Calculated properties

reaction Ru(cyclo[C(CH2CH3)CCHCHCH])(EtCp)* → Ru(EtCp)* + cyclo[C(CH2CH3)CCHCHCH]* on Ru(10-15); harmonic transition-state theory on rev-vdW-DF2 (remark: this method missed its lab check on barriers; the barrier may be too low, as DFT didn't follow the whole path); log10 of the forward rate constant in s⁻¹ (200 °C): 1.0; log10 of the forward rate constant in s⁻¹ (300 °C): 3.0; log10 of the forward rate constant in s⁻¹ (400 °C): 4.4; log10 of the backward rate constant in s⁻¹ (300 °C, per site at unit coverages): 0.5
Al(CH3)3I* + MoO2I* → Al(CH3)2I* + MoO2(CH3)I* on Mo(110); harmonic transition-state theory on RPBE//rev-vdW-DF2 (remark: an adsorbate has partly split; a pose with a barely broken bond is lower; a bond is so stretched that an adsorbate may be little more than its pieces; close to its periodic image, so may depend on the cell's size; the path may rise further; the barrier may be far too high, as the path may not begin at the reactant's lowest pose; only an estimate, as no saddle converged; a reactant or product has no intact minimum); log10 of the forward rate constant in s⁻¹ (200 °C, per site at unit coverages): 6.7; log10 of the forward rate constant in s⁻¹ (300 °C, per site at unit coverages): 7.6; log10 of the forward rate constant in s⁻¹ (400 °C, per site at unit coverages): 8.2